Computed values

crystal, system, functional, workfunction [eV]
MgSc3In2, "(10-10)-oriented slab, about 9 Å thick ({211} on the underlying cubic axes), with Ga for the outermost In", r2SCAN meta-GGA, 3.51